Relaxed structures from a DFT study of a C vacancy near the interface of Al2O3 on 4H-SiC(0001)

They can include metastable forms and reference structures, such as a clean host or a free molecule. Learned potentials proposed many of the starting structures, and made any amorphous part.

A periodic cell (Al50C74H4O81Si75, charge +1, net moment 1 μB), relaxed in HSE06:
284
Lattice="11.0974 0 0 -0.4268 11.0892 0 0.2194 0.2714 24.2736" pbc="T T T"
C 8.179 0.797 0.127
C 10.326 3.088 0.24
C 7.313 3.745 0.22
C 4.282 4.437 0.183
C 6.487 6.655 0.229
C 0.437 8.209 0.211
C 5.589 9.626 0.185
C 0.056 0.093 0.291
C 5.174 1.518 0.322
C 3.431 7.518 0.284
C 8.681 8.911 0.262
C 2.589 10.48 0.273
C 2.214 2.338 0.374
C 1.291 5.237 0.373
C 9.463 5.979 0.439
Si 6.487 0.266 0.803
Si 8.607 2.522 0.797
Si 5.607 3.269 0.847
Si 4.74 6.191 0.766
Si 6.897 8.4 0.793
Si 0.459 1.843 0.888
Si 7.733 5.448 0.904
Si 1.704 7.017 0.865
Si 3.924 9.214 0.9
Si 0.873 9.902 0.88
Si 9.001 10.682 0.858
Si 3.489 1.074 0.986
Si 2.636 4.056 1.002
Si 9.919 7.699 0.997
Si 10.709 4.746 1.068
C 6.474 0.302 2.725
C 8.603 2.527 2.732
C 4.741 6.228 2.707
C 6.913 8.44 2.715
C 3.471 1.065 2.832
C 0.492 1.808 2.786
C 5.602 3.271 2.755
C 7.737 5.473 2.792
C 1.758 6.975 2.779
C 3.898 9.214 2.776
C 0.914 9.931 2.775
C 9.025 10.67 2.759
C 2.616 4.03 2.853
C 10.726 4.754 2.907
C 9.893 7.704 2.862
Si 5.192 7.953 3.347
Si 1.756 0.562 3.418
Si 9.869 1.306 3.395
Si 6.894 2.033 3.364
Si 3.912 2.796 3.435
Si 9 4.239 3.436
Si 6.023 4.997 3.381
Si 3.053 5.764 3.401
Si 8.165 7.204 3.406
Si 2.195 8.705 3.387
Si 10.301 9.445 3.417
Si 7.319 10.166 3.373
Si 4.349 10.923 3.404
Si 0.911 3.513 3.466
Si 0.083 6.488 3.481
C 1.756 0.557 5.312
C 9.868 1.304 5.298
C 6.883 2.04 5.274
C 3.894 2.791 5.323
C 0.911 3.512 5.345
C 9.015 4.254 5.325
C 6.029 4.996 5.279
C 3.064 5.743 5.306
C 8.168 7.209 5.3
C 5.183 7.955 5.261
C 2.209 8.724 5.284
C 10.301 9.44 5.308
C 7.311 10.167 5.276
C 4.334 10.93 5.29
C 0.109 6.49 5.401
Si 6.465 0.316 5.907
Si 3.466 1.059 5.92
Si 0.475 1.782 5.938
Si 8.579 2.527 5.928
Si 5.61 3.276 5.916
Si 2.611 4.023 5.939
Si 7.73 5.487 5.92
Si 4.773 6.231 5.9
Si 1.858 7.016 5.911
Si 9.871 7.715 5.927
Si 6.886 8.446 5.907
Si 3.92 9.209 5.892
Si 0.908 9.918 5.921
Si 9.01 10.667 5.915
Si 10.726 4.741 5.955
C 6.44 0.306 7.793
C 3.447 1.063 7.803
C 0.474 1.762 7.824
C 8.555 2.517 7.817
C 5.591 3.277 7.804
C 2.58 4.064 7.829
C 10.676 4.718 7.834
C 7.712 5.486 7.803
C 4.742 6.222 7.784
C 9.845 7.687 7.803
C 6.865 8.44 7.794
C 3.895 9.214 7.781
C 0.919 9.843 7.81
C 9.002 10.655 7.802
Si 3.492 7.488 8.343
Si 8.13 0.79 8.441
Si 5.166 1.546 8.422
Si 10.259 2.977 8.448
Si 4.309 4.506 8.44
Si 6.45 6.721 8.447
Si 8.561 8.938 8.443
Si 5.601 9.675 8.447
Si 2.603 10.425 8.444
Si 10.715 11.11 8.439
Si 2.172 2.293 8.455
Si 7.293 3.777 8.46
Si 1.229 5.199 8.538
Si 9.403 5.973 8.453
Si 0.405 8.145 8.494
C 3.395 7.442 10.247
C 8.101 0.777 10.334
C 5.162 1.554 10.29
C 10.249 2.976 10.323
C 4.307 4.489 10.329
C 9.427 5.997 10.318
C 6.434 6.712 10.321
C 0.456 8.155 10.349
C 8.551 8.935 10.313
C 5.562 9.651 10.341
C 2.59 10.43 10.338
C 10.714 11.108 10.314
C 2.183 2.281 10.358
C 7.303 3.8 10.373
C 1.291 5.188 10.407
Si 0.459 1.755 10.904
Si 8.531 2.498 10.909
Si 5.607 3.265 10.925
Si 4.722 6.233 10.892
Si 3.848 9.165 10.915
Si 8.98 10.653 10.91
Si 6.383 0.288 10.971
Si 3.479 1.066 10.958
Si 2.615 3.994 10.964
Si 10.639 4.714 10.962
Si 7.746 5.55 11.037
Si 1.727 6.915 10.961
Si 9.819 7.714 10.969
Si 6.847 8.426 10.992
Si 0.895 9.884 10.95
H 0.493 1.702 12.376
H 4.647 6.278 12.378
O 10.518 4.658 12.538
O 9.065 10.729 12.537
O 6.155 0.317 12.594
O 3.626 1.142 12.63
O 8.421 2.437 12.566
O 5.599 3.184 12.592
O 2.781 4.009 12.636
O 1.841 6.886 12.608
O 9.728 7.895 12.612
O 6.886 8.308 12.587
O 3.736 9.227 12.565
O 0.881 9.668 12.582
O 7.932 5.752 12.651
Al 4.239 10.79 13.462
Al 4.017 2.885 13.566
Al 8.074 7.432 13.555
Al 9.364 4.051 13.704
Al 2.004 8.472 13.668
Al 10.155 9.419 13.696
Al 9.557 1.017 13.761
Al 6.898 2.361 13.765
Al 2.562 5.393 13.957
O 10.335 2.581 14.138
O 10.478 11.098 14.403
O 7.948 1.017 14.598
O 5.147 1.946 14.638
O 7.738 3.768 14.588
O 8.68 8.903 14.611
O 2.72 10.114 14.573
O 3.935 4.373 14.736
O 2.869 7.06 14.718
O 0.472 8.762 14.766
O 2.03 1.654 14.871
Al 1.09 11.028 14.873
O 1.263 4.528 14.957
Al 0.71 2.776 15.069
O 9.77 5.184 15.073
O 5.147 10.447 15.12
O 7.633 6.811 15.241
Al 7.953 5.131 15.736
Al 6.675 11.168 15.776
Al 0.144 5.471 15.988
Al 3.822 9.604 16.059
Al 4.74 1.374 16.248
Al 8.151 8.377 16.224
Al 4.444 4.381 16.426
Al 2.837 7.153 16.48
O 10.966 2.381 16.644
O 0.972 6.881 16.614
Al 0.376 8.61 16.6
O 0.586 10.668 16.617
O 6.232 4.363 16.758
O 4.526 7.998 16.821
O 2.306 8.874 16.831
O 6.399 1.371 16.891
O 7.364 10.008 16.895
O 3.47 11.11 17.007
O 4.048 2.764 17.141
O 9.709 8.458 17.148
O 8.883 5.061 17.331
O 3.251 5.525 17.262
Al 0.242 0.935 17.573
O 0.35 4.697 17.641
Al 6.854 2.935 17.699
O 7.293 7.444 17.714
Al 10.04 3.563 17.759
Al 1.925 10.431 17.85
O 8.536 2.614 18.085
Al 5.629 7.778 18.2
O 1.853 1.082 18.381
Al 1.882 5.161 18.418
Al 8.639 6.474 18.369
O 9.664 11.218 18.547
Al 3.276 2.105 18.587
O 0.586 9.06 18.623
Al 7.128 10.307 18.683
O 5.55 9.475 18.889
Al 9.901 9.068 18.973
O 10.634 2.614 19.242
O 2.374 3.547 19.209
O 2.713 9.972 19.333
Al 9.154 1.452 19.401
O 6.169 3.456 19.362
O 9.82 7.24 19.422
O 4.602 1.181 19.484
O 5.362 6.456 19.514
O 7.373 0.808 19.551
O 8.199 9.306 19.617
O 1.7 6.428 19.683
Al 4.314 10.461 19.675
O 8.134 5.515 19.778
Al 1.784 8.418 19.841
Al 6.478 5.113 19.949
Al 1.008 2.841 20.129
Al 5.923 2.047 20.457
O 3.372 8.117 20.63
Al 9.435 6.296 20.93
O 10.213 9.694 20.977
O 1.521 1.37 21.054
Al 4.433 6.885 21.057
O 9.62 1.152 21.204
O 0.684 4.182 21.208
Al 1.513 5.813 21.429
Al 8.52 9.19 21.415
O 4.512 10.319 21.44
Al 11.159 0.262 21.502
O 1.373 9.104 21.526
O 4.425 2.555 21.614
O 3.428 5.471 21.612
O 11.031 6.848 21.736
O 8.288 7.404 21.721
O 7.21 2.34 21.795
O 6.448 5.145 21.788
O 5.729 7.871 21.86
O 9.252 4.702 22.028
Al 3.031 9.33 22.048
O 7.27 10.358 21.976
Al 2.989 1.447 22.135
Al 8.262 0.943 22.381
Al 7.663 3.959 22.523
Al -0.007 8.535 22.524
Al 5.753 9.591 22.491
Al 3.951 4.066 22.622
Al 6.891 6.784 22.571
Al 10.845 4.228 22.75
O 9.364 9.146 23.141
O 2.767 10.969 23.05
O 0.387 0.362 23.154
O 2.617 2.82 23.195
O 1.231 5.273 23.237
O 3.539 8.068 23.151
H 5.365 1.785 23.502
H 9.741 6.298 23.625

A periodic cell (Al50C74H4O81Si75), relaxed in HSE06:
284
Lattice="11.0974 0 0 -0.4268 11.0892 0 0.2194 0.2714 24.2736" pbc="T T T"
C 8.193 0.801 0.128
C 10.339 3.094 0.249
C 7.325 3.747 0.222
C 4.293 4.439 0.18
C 6.503 6.657 0.226
C 0.451 8.21 0.214
C 5.604 9.629 0.181
C 0.068 0.098 0.291
C 5.185 1.519 0.321
C 3.445 7.519 0.279
C 8.698 8.912 0.266
C 2.6 10.482 0.271
C 2.224 2.34 0.373
C 1.304 5.241 0.376
C 9.479 5.983 0.443
Si 6.5 0.269 0.806
Si 8.62 2.526 0.804
Si 5.618 3.271 0.85
Si 4.755 6.193 0.766
Si 6.913 8.402 0.795
Si 0.471 1.846 0.897
Si 7.749 5.451 0.908
Si 1.718 7.02 0.874
Si 3.938 9.216 0.898
Si 0.884 9.905 0.884
Si 9.015 10.684 0.864
Si 3.499 1.077 0.987
Si 2.647 4.057 1.004
Si 9.937 7.7 1.012
Si 10.726 4.753 1.083
C 6.489 0.306 2.721
C 8.617 2.531 2.735
C 4.759 6.231 2.697
C 6.931 8.442 2.714
C 3.48 1.069 2.831
C 0.504 1.811 2.791
C 5.613 3.273 2.752
C 2.627 4.032 2.848
C 7.754 5.475 2.791
C 1.778 6.98 2.778
C 3.915 9.22 2.766
C 0.925 9.933 2.772
C 9.04 10.672 2.762
C 10.744 4.764 2.92
C 9.915 7.703 2.874
Si 5.207 7.956 3.345
Si 1.765 0.56 3.426
Si 9.881 1.308 3.403
Si 6.907 2.038 3.367
Si 3.919 2.801 3.44
Si 9.018 4.245 3.446
Si 6.039 4.998 3.379
Si 3.072 5.766 3.402
Si 8.184 7.205 3.415
Si 2.212 8.71 3.39
Si 10.316 9.445 3.429
Si 7.332 10.168 3.377
Si 4.362 10.929 3.402
Si 0.925 3.517 3.477
Si 0.117 6.497 3.521
C 1.762 0.551 5.319
C 9.876 1.305 5.303
C 6.895 2.046 5.273
C 3.897 2.798 5.326
C 9.034 4.259 5.33
C 6.052 4.992 5.268
C 3.097 5.74 5.277
C 8.187 7.209 5.305
C 5.199 7.959 5.253
C 2.235 8.739 5.261
C 10.312 9.438 5.316
C 7.322 10.17 5.275
C 4.349 10.947 5.28
C 0.92 3.514 5.352
C 0.167 6.504 5.447
Si 6.476 0.322 5.908
Si 3.469 1.065 5.922
Si 0.485 1.782 5.946
Si 8.59 2.532 5.933
Si 5.615 3.278 5.915
Si 2.616 4.047 5.946
Si 7.743 5.486 5.924
Si 4.795 6.224 5.888
Si 6.898 8.447 5.909
Si 3.934 9.228 5.882
Si 0.925 9.898 5.935
Si 9.022 10.664 5.923
Si 10.746 4.754 5.978
Si 1.978 7.046 6.01
Si 9.895 7.709 5.955
C 6.441 0.31 7.792
C 3.433 1.072 7.803
C 0.471 1.749 7.829
C 8.548 2.513 7.82
C 5.578 3.278 7.802
C 2.548 4.122 7.836
C 7.701 5.479 7.803
C 4.766 6.222 7.767
C 9.811 7.682 7.823
C 6.861 8.444 7.792
C 3.909 9.236 7.764
C 0.921 9.776 7.823
C 9.001 10.65 7.808
C 10.653 4.705 7.85
Si 3.435 7.475 8.194
Si 8.129 0.788 8.44
Si 5.156 1.546 8.416
Si 2.159 2.324 8.449
Si 4.293 4.523 8.425
Si 6.443 6.722 8.437
Si 8.553 8.929 8.446
Si 5.593 9.675 8.436
Si 2.592 10.412 8.432
Si 10.725 11.074 8.438
Si 10.254 2.974 8.452
Si 7.282 3.775 8.457
Si 9.381 5.964 8.456
Si 0.41 7.987 8.535
Si 1.164 5.334 8.559
C 3.348 7.436 10.175
C 8.087 0.774 10.336
C 5.149 1.553 10.286
C 10.235 2.971 10.33
C 4.29 4.489 10.318
C 9.407 5.994 10.328
C 6.414 6.714 10.314
C 8.531 8.933 10.322
C 5.542 9.648 10.334
C 2.571 10.429 10.332
C 10.701 11.104 10.315
C 2.171 2.283 10.356
C 7.29 3.798 10.372
C 1.264 5.181 10.435
C 0.422 8.156 10.4
Si 4.684 6.247 10.844
Si 3.464 1.063 10.947
Si 0.448 1.751 10.898
Si 8.517 2.496 10.907
Si 5.591 3.269 10.912
Si 3.818 9.147 10.876
Si 8.967 10.648 10.905
Si 6.366 0.282 10.962
Si 2.594 3.998 10.954
Si 10.624 4.71 10.971
Si 7.723 5.552 11.036
Si 1.705 6.911 10.958
Si 9.8 7.714 10.984
Si 6.824 8.425 10.989
Si 0.875 9.879 10.955
H 4.594 6.314 12.332
H 0.486 1.692 12.372
O 10.489 4.656 12.549
O 3.706 9.206 12.54
O 9.056 10.726 12.537
O 6.141 0.306 12.589
O 3.619 1.137 12.626
O 8.408 2.433 12.57
O 5.594 3.184 12.584
O 2.78 4.004 12.632
O 1.854 6.879 12.614
O 9.696 7.891 12.634
O 6.858 8.312 12.588
O 0.876 9.697 12.601
O 7.896 5.756 12.654
Al 4.222 10.771 13.437
Al 4.02 2.891 13.548
Al 8.047 7.433 13.551
Al 2.015 8.475 13.647
Al 9.349 4.036 13.707
Al 10.126 9.419 13.695
Al 9.54 1.013 13.755
Al 6.884 2.359 13.759
Al 2.56 5.401 13.934
O 10.322 2.572 14.145
O 10.441 11.089 14.425
O 7.933 1.016 14.597
O 5.142 1.961 14.638
O 7.726 3.763 14.594
O 8.652 8.911 14.618
O 2.724 10.098 14.569
O 3.931 4.378 14.729
O 2.872 7.062 14.72
O 0.47 8.778 14.765
Al 1.066 10.989 14.847
O 2.005 1.619 14.874
O 1.263 4.518 14.949
Al 0.705 2.763 15.061
O 9.764 5.166 15.085
O 5.137 10.449 15.116
O 7.629 6.808 15.248
Al 7.95 5.128 15.737
Al 6.666 11.163 15.772
Al 0.148 5.46 15.978
Al 3.817 9.6 16.052
Al 4.73 1.368 16.237
Al 8.143 8.376 16.228
Al 4.436 4.375 16.416
Al 2.834 7.149 16.476
O 10.964 2.383 16.647
O 0.965 6.879 16.603
Al 0.372 8.608 16.594
O 0.582 10.649 16.614
O 6.221 4.36 16.761
O 4.525 7.996 16.824
O 2.305 8.867 16.835
O 6.387 1.367 16.89
O 7.355 10.008 16.9
O 3.466 11.104 17.007
O 4.036 2.759 17.134
O 9.705 8.457 17.15
O 8.87 5.058 17.339
O 3.245 5.522 17.262
Al 0.24 0.922 17.55
O 0.345 4.699 17.639
Al 6.846 2.93 17.694
O 7.29 7.445 17.721
Al 10.035 3.564 17.758
Al 1.923 10.425 17.847
O 8.53 2.609 18.076
Al 5.625 7.777 18.204
O 1.845 1.076 18.372
Al 1.879 5.158 18.417
Al 8.636 6.473 18.372
O 9.663 11.226 18.541
Al 3.268 2.099 18.581
O 0.586 9.054 18.626
Al 7.127 10.308 18.685
O 5.55 9.475 18.893
Al 9.903 9.064 18.975
O 2.367 3.543 19.206
O 10.618 2.635 19.255
O 2.71 9.976 19.335
Al 9.154 1.456 19.399
O 6.17 3.455 19.363
O 9.821 7.237 19.423
O 4.598 1.182 19.483
O 5.362 6.455 19.519
O 7.371 0.809 19.552
O 8.202 9.308 19.618
O 1.702 6.425 19.684
Al 4.313 10.462 19.675
O 8.134 5.516 19.784
Al 1.786 8.418 19.844
Al 6.478 5.112 19.953
Al 1 2.845 20.131
Al 5.923 2.046 20.458
O 3.377 8.118 20.625
Al 9.439 6.295 20.933
O 1.522 1.373 21.048
O 10.218 9.7 20.969
Al 4.437 6.889 21.066
O 9.622 1.151 21.201
O 0.689 4.183 21.215
Al 1.519 5.812 21.434
Al 8.531 9.193 21.418
O 4.52 10.319 21.438
Al 11.161 0.264 21.502
O 1.378 9.1 21.528
O 4.429 2.554 21.612
O 3.434 5.47 21.612
O 11.036 6.849 21.736
O 8.296 7.408 21.721
O 7.215 2.342 21.794
O 6.453 5.146 21.79
O 5.74 7.873 21.857
O 9.259 4.705 22.031
Al 3.036 9.332 22.049
O 7.279 10.361 21.975
Al 2.987 1.45 22.135
Al 8.27 0.946 22.386
Al 7.669 3.96 22.528
Al 0.004 8.529 22.537
Al 5.763 9.593 22.492
Al 3.958 4.066 22.626
Al 6.9 6.786 22.573
Al 10.852 4.236 22.762
O 2.771 10.971 23.044
O 3.549 8.064 23.143
O 9.379 9.147 23.141
O 0.394 0.376 23.152
O 2.62 2.824 23.191
O 1.239 5.281 23.239
H 5.375 1.785 23.501
H 9.762 6.304 23.63

A periodic cell (Al50C74H4O81Si75, charge -1, net moment 1 μB), relaxed in HSE06:
284
Lattice="11.0974 0 0 -0.4268 11.0892 0 0.2194 0.2714 24.2736" pbc="T T T"
C 8.188 0.799 0.127
C 10.335 3.094 0.247
C 7.322 3.747 0.22
C 4.289 4.437 0.179
C 6.498 6.655 0.227
C 0.447 8.207 0.216
C 5.598 9.626 0.182
C 0.064 0.096 0.289
C 5.182 1.518 0.317
C 3.44 7.516 0.28
C 8.694 8.91 0.266
C 2.595 10.48 0.271
C 2.22 2.338 0.372
C 1.301 5.241 0.377
C 9.475 5.982 0.443
Si 6.495 0.267 0.809
Si 8.616 2.526 0.807
Si 4.75 6.191 0.774
Si 6.908 8.4 0.801
Si 0.467 1.845 0.898
Si 5.614 3.269 0.852
Si 7.745 5.45 0.913
Si 1.715 7.018 0.884
Si 3.932 9.212 0.904
Si 0.88 9.904 0.889
Si 9.011 10.682 0.866
Si 3.496 1.074 0.986
Si 2.642 4.055 1.008
Si 9.933 7.698 1.019
Si 10.723 4.754 1.088
C 6.484 0.303 2.721
C 8.614 2.531 2.733
C 4.753 6.227 2.699
C 6.926 8.439 2.715
C 3.478 1.065 2.825
C 0.499 1.811 2.787
C 5.612 3.271 2.75
C 2.625 4.027 2.846
C 7.751 5.474 2.792
C 1.774 6.977 2.782
C 3.908 9.214 2.768
C 0.921 9.933 2.772
C 9.034 10.671 2.76
C 10.741 4.765 2.921
C 9.912 7.702 2.877
Si 1.762 0.562 3.427
Si 9.878 1.307 3.405
Si 6.904 2.034 3.37
Si 3.919 2.796 3.441
Si 6.035 4.997 3.386
Si 3.065 5.761 3.418
Si 8.181 7.205 3.423
Si 5.199 7.951 3.355
Si 2.203 8.707 3.409
Si 10.312 9.445 3.435
Si 7.327 10.165 3.381
Si 4.356 10.922 3.407
Si 0.922 3.517 3.481
Si 9.016 4.245 3.452
Si 0.117 6.498 3.538
C 1.759 0.563 5.311
C 9.874 1.305 5.3
C 6.895 2.039 5.272
C 3.905 2.786 5.318
C 0.92 3.516 5.349
C 9.034 4.259 5.332
C 6.05 4.991 5.272
C 3.087 5.729 5.282
C 8.184 7.211 5.308
C 5.189 7.952 5.256
C 2.217 8.736 5.271
C 10.307 9.444 5.316
C 7.316 10.166 5.275
C 4.344 10.934 5.281
C 0.162 6.507 5.454
Si 6.468 0.315 5.911
Si 3.471 1.057 5.924
Si 0.482 1.79 5.949
Si 8.589 2.532 5.936
Si 5.618 3.273 5.917
Si 7.743 5.488 5.931
Si 4.779 6.216 5.902
Si 6.887 8.442 5.914
Si 3.915 9.213 5.897
Si 0.919 9.918 5.942
Si 9.015 10.666 5.926
Si 2.625 4.028 5.951
Si 10.75 4.761 5.988
Si 9.898 7.714 5.966
Si 1.976 7.04 6.085
C 6.432 0.297 7.793
C 3.445 1.049 7.801
C 0.46 1.778 7.827
C 8.553 2.515 7.821
C 5.596 3.268 7.8
C 2.587 4.013 7.829
C 7.715 5.488 7.808
C 4.744 6.21 7.774
C 9.823 7.709 7.828
C 6.848 8.441 7.793
C 3.876 9.205 7.773
C 0.886 9.894 7.819
C 8.987 10.66 7.808
C 10.679 4.722 7.852
Si 3.313 7.421 8.167
Si 8.119 0.789 8.437
Si 5.156 1.538 8.412
Si 2.171 2.289 8.442
Si 10.262 3.001 8.447
Si 4.298 4.498 8.415
Si 6.426 6.716 8.434
Si 8.549 8.932 8.443
Si 5.563 9.656 8.433
Si 2.583 10.411 8.425
Si 10.708 11.122 8.432
Si 7.293 3.779 8.451
Si 1.274 5.293 8.509
Si 9.414 5.986 8.453
Si 0.46 8.105 8.49
C 3.334 7.426 10.171
C 8.078 0.776 10.336
C 5.146 1.55 10.286
C 10.232 2.976 10.327
C 4.29 4.479 10.312
C 9.413 6.001 10.328
C 6.41 6.71 10.316
C 8.521 8.937 10.32
C 5.531 9.641 10.335
C 2.564 10.429 10.332
C 10.69 11.116 10.315
C 2.169 2.272 10.355
C 7.292 3.799 10.369
C 1.271 5.172 10.423
C 0.419 8.173 10.394
Si 4.671 6.242 10.831
Si 3.46 1.058 10.944
Si 0.443 1.757 10.895
Si 8.517 2.498 10.897
Si 5.592 3.268 10.9
Si 2.589 3.993 10.941
Si 1.693 6.907 10.934
Si 3.802 9.133 10.862
Si 8.961 10.652 10.897
Si 6.358 0.276 10.957
Si 10.637 4.714 10.957
Si 7.729 5.554 11.027
Si 9.805 7.726 10.968
Si 6.817 8.421 10.984
Si 0.865 9.887 10.95
H 4.582 6.298 12.323
H 0.474 1.703 12.372
O 10.5 4.657 12.54
O 3.684 9.196 12.537
O 9.047 10.729 12.535
O 6.133 0.295 12.588
O 3.62 1.137 12.629
O 8.407 2.436 12.567
O 5.6 3.184 12.577
O 2.782 3.998 12.626
O 1.836 6.874 12.607
O 9.691 7.898 12.627
O 6.854 8.304 12.587
O 0.866 9.724 12.608
O 7.91 5.743 12.655
Al 4.209 10.765 13.422
Al 4.028 2.901 13.532
Al 8.052 7.431 13.538
Al 2.017 8.476 13.619
Al 9.529 1.025 13.742
Al 9.341 4.051 13.683
Al 10.112 9.43 13.677
Al 6.881 2.367 13.752
Al 2.55 5.408 13.905
O 10.308 2.582 14.147
O 10.415 11.095 14.434
O 7.924 1.023 14.595
O 5.142 1.981 14.64
O 7.722 3.768 14.592
O 8.648 8.912 14.615
O 2.722 10.095 14.569
O 3.926 4.387 14.72
O 2.867 7.064 14.71
O 0.466 8.796 14.757
Al 1.046 10.965 14.826
O 1.983 1.597 14.881
O 1.262 4.512 14.942
Al 0.697 2.756 15.05
O 9.759 5.176 15.074
O 5.125 10.463 15.119
O 7.626 6.811 15.244
Al 7.956 5.133 15.724
Al 6.659 11.168 15.767
Al 0.147 5.457 15.963
Al 3.805 9.601 16.046
Al 4.722 1.362 16.225
Al 8.138 8.377 16.219
Al 4.424 4.371 16.405
Al 2.825 7.146 16.463
O 10.957 2.384 16.647
O 0.955 6.881 16.588
Al 0.363 8.61 16.58
O 0.571 10.636 16.611
O 6.205 4.359 16.763
O 4.518 7.996 16.819
O 2.298 8.863 16.836
O 6.377 1.366 16.892
O 7.348 10.01 16.895
O 3.457 11.103 17.01
O 4.023 2.753 17.126
O 9.697 8.456 17.148
O 8.863 5.058 17.332
O 3.235 5.521 17.257
Al 0.231 0.914 17.53
O 0.338 4.702 17.632
Al 6.835 2.932 17.688
O 7.282 7.446 17.719
Al 10.028 3.565 17.752
Al 1.914 10.419 17.844
O 8.519 2.612 18.072
Al 5.617 7.777 18.199
O 1.83 1.071 18.366
Al 1.871 5.156 18.412
Al 8.629 6.473 18.365
O 9.653 11.235 18.533
Al 3.256 2.092 18.57
O 0.579 9.052 18.629
Al 7.122 10.309 18.68
O 5.544 9.475 18.891
Al 9.898 9.059 18.973
O 2.357 3.538 19.199
O 10.602 2.65 19.261
O 2.702 9.975 19.335
Al 9.146 1.461 19.395
O 6.162 3.455 19.362
O 9.814 7.233 19.42
O 7.364 0.808 19.549
O 4.588 1.181 19.482
O 5.356 6.456 19.518
O 8.196 9.309 19.614
O 1.695 6.421 19.682
Al 4.305 10.462 19.672
O 8.127 5.515 19.778
Al 1.779 8.416 19.844
Al 6.471 5.112 19.951
Al 0.99 2.845 20.129
Al 5.914 2.047 20.457
O 3.37 8.115 20.624
Al 9.432 6.293 20.93
O 1.515 1.372 21.044
O 10.211 9.701 20.962
Al 4.432 6.889 21.069
O 9.615 1.15 21.198
O 0.686 4.182 21.217
Al 1.515 5.811 21.434
Al 8.527 9.193 21.417
O 4.515 10.314 21.436
Al 11.153 0.263 21.5
O 1.371 9.095 21.529
O 4.423 2.553 21.611
O 3.43 5.466 21.609
O 11.03 6.848 21.732
O 8.288 7.407 21.715
O 7.209 2.342 21.791
O 6.451 5.147 21.787
O 5.736 7.873 21.857
O 9.254 4.705 22.026
O 7.274 10.36 21.973
Al 2.979 1.449 22.135
Al 3.03 9.329 22.052
Al 8.265 0.946 22.388
Al 7.665 3.96 22.529
Al 0.002 8.523 22.546
Al 5.758 9.592 22.495
Al 3.951 4.065 22.63
Al 6.896 6.786 22.576
Al 10.848 4.239 22.766
O 2.764 10.969 23.04
O 0.387 0.372 23.149
O 3.543 8.057 23.141
O 9.375 9.142 23.139
O 2.612 2.824 23.188
O 1.235 5.285 23.238
H 5.374 1.783 23.498
H 9.756 6.305 23.63
